Computed values

compound; space group; theory; near-Fermi-level density of states (DOS, window half-width ≈ 0.2 eV) [states/eV per atom]
tetragonal Ti4CN2; I4/mmm; WC; 0.595